compound & case & theory & remark & ionization potential [eV] \\
\hline
Ge2Sb2S5 & atomically thin sheet, 2L, θ = 0°, S aligned over a deeper S atom & LDA & - & 5.6 \\
tungsten ditelluride & atomically thin sheet, two stacked monolayers, same orientation, tellurium over hollow sites & LDA & doubtful & 4.9 \\